Simulation summary

KAlO2 (P41212); DFT (r2SCAN); calculated band gap E$_{g}$: 4.59 eV
CoCuAl2 (P4/mmm); DFT (r2SCAN); ρ$_{ph}$(300 K) in the ab plane: 11.61 μΩ cm; phonon-limited resistivity along the c axis at room temperature: 18.22 μΩ cm; electron-phonon interaction constant lambda: 0.354; mean free path of electrons at room temperature: 8.863 nm
GeSi$_{2}$ (C2/m); AFQMC; cohesive energy E$_{c}$: 4.519 eV per atom
Al2Sn2Se3S (Fmm2), -4.5% uniaxial strain along [010]; PET-OMat-S (machine-learned potential); lowest Γ-point phonon frequency excluding acoustic modes (imaginary reported as negative): 49.18 cm⁻¹
InGaS$_{2}$Te (Cc); DFT (PBEsol); polycrystalline transverse sound velocity: 1.770 km/s; Debye temperature derived from elastic moduli: 191.9 K
Mg$_{4}$SnS$_{4}$Te (R3m), in the unit cell of Cd$_{4}$SnS$_{4}$Te; PET-OMat-S (machine-learned potential); lowest Γ-point phonon frequency excluding acoustic modes (imaginary reported as negative): 19.53 cm⁻¹
Sb$_{4}$Se$_{3}$ (Pnma), P = 1.5 GPa; N12-SX; calculated band gap E$_{g}$: 1.40 eV
Ti3WPd2 (Cmmm), at 4.5 GPa; DFT (r2SCAN) (remark: without LO-TO splitting); highest phonon wavenumber at q = 0 (without LO–TO splitting): 271 cm⁻¹
AgIn$_{2}$NiBiSb (C2), P = 2 GPa; DFT (r2SCAN); V/N: 21.4 Å³ per atom
Cu$_{5}$Sn (R32); DFT (PBEsol); ρ$_{ph}$(300 K) in the ab plane: 7.035 μΩ cm; phonon-limited resistivity along the c axis at room temperature: 7.261 μΩ cm; electron-phonon interaction constant lambda: 0.281; mean free path of electrons at room temperature: 15.63 nm; vs experiment: Cu5Sn (phase not stated): resistivity 27.5 μΩ cm (298 K)
Ba$_{3}$In$_{2}$O$_{6}$ (I4/mmm), (110) in-plane biaxial strain of -1%; DFT (r2SCAN); lowest Γ-point phonon frequency excluding acoustic modes (imaginary reported as negative): 59.38 cm⁻¹; direction-averaged optical dielectric constant: 4.252; static refractive index n(0) averaged over directions: 2.062
GaB2NSb2 (P3m1); DFT (PBEsol); B$_{0}$: 104 GPa
Cu$_{2}$MgSiSe$_{2}$Te$_{2}$ (Fmm2); DFT (PBEsol); V/N: 24.3 Å³ per atom
RuB (P63/mmc); HSE12s; DOS within ~0.2 eV of E$_{F}$: 0.498 states/eV per atom; mean carrier speed at the Fermi energy: 5.628 10⁵ m/s
Hf$_{4}$ZrS$_{9}$Te (P3m1), uniaxially strained by +3% along [11$\bar{2}$0]; r²SCAN+D3(BJ); V/N: 23.6 Å³ per atom
Cd$_{2}$Sn$_{2}$As$_{3}$Sb (C2); PET-OMAD-S (machine-learned potential); E$_{form}$: -0.06 eV per atom
Ag$_{2}$Cu$_{3}$In (P$\bar{6}$2m); HISS; calculated band gap E$_{g}$: 0.00 eV
NaAlSe$_{2}$ (I$\bar{4}$2d); hybrid DFT (HSE06); calculated lowest direct band-gap energy E$_{dir}$: 3.680 eV
ZnCd2Al3Bi3Se3 (Cm); DFT (PBEsol) (remark: without LO-TO splitting); highest phonon wavenumber at q = 0 (without LO–TO splitting): 332 cm⁻¹
LiMgTlO$_{3}$ (Imm2); hybrid DFT (HSE06); calculated band gap E$_{g}$: 2.02 eV
rock-salt CdS (Fm-3m); SCAN0; calculated lowest direct band-gap energy E$_{dir}$: 3.768 eV; vs experiment: CdS (P63mc): band gap 2.42 eV (bulk)
In$_{2}$GaTe$_{3}$ (P$\bar{3}$m1); DFT (PBEsol); electron-phonon resistivity at 300 K: 22.6 μΩ cm
FrMnCl$_{3}$ (P6$_{3}$/mmc); DFT (r2SCAN) (remark: not the ground state; doubtful); reciprocal of the direction-averaged inverse hole effective mass: 1.953 m0
NaAu$_{2}$AlF$_{6}$ (R$\bar{3}$); r²SCAN0; calculated band gap E$_{g}$: 3.46 eV
Ti2W2C3 (Imm2); PET-OMat-S (machine-learned potential) (remark: without LO-TO splitting); highest phonon wavenumber at q = 0 (without LO–TO splitting): 730 cm⁻¹
K$_{5}$NCl$_{2}$ (R$\bar{3}$m); DFT (PBEsol) (remark: without LO-TO splitting); highest phonon wavenumber at q = 0 (without LO–TO splitting): 289 cm⁻¹
InGaAlAs$_{3}$ (P3m1); DFT (LDA) (remark: doubtful: the gap is so narrow that the bands may be crossed or inverted); calculated lowest direct band-gap energy E$_{dir}$: 0.131 eV
MgIn2SiO6 (R-3); DFT (PBEsol); static dielectric constant κ: 21.7
Na$_{3}$Li$_{3}$TePo$_{2}$ (Imm2); DFT (r2SCAN); V/N: 29.5 Å³ per atom
Hg2Mg4SeTe5 (P3m1), +1.6% uniaxial strain along [11-20]; DFT (r2SCAN); E$_{strained}$ − E$_{unstrained}$: 0.941 meV per atom; applied uniaxial stress (σ > 0 for tension): 0.561 GPa
Tl$_{3}$VO$_{4}$ (Imm2), uniaxially strained by -1.5% along [100]; DFT (PBEsol); V/N: 19.1 Å³ per atom
PbGeO$_{4}$ (P2$_{1}$/c); HISS+SOC (remark: doubtful); reciprocal of the direction-averaged inverse hole effective mass: 1.803 m0